{"compound": "Yb2Ni4As3P", "space_group": "Amm2", "method": "GAM", "mean atomic volume [Å3/atom]": 15.5}
{"compound": "CoIn2", "system": "(101) film, about 8 Å thick, with Fe for the outermost Co", "method": "vdW-DF2", "electron work function [eV]": 4.19}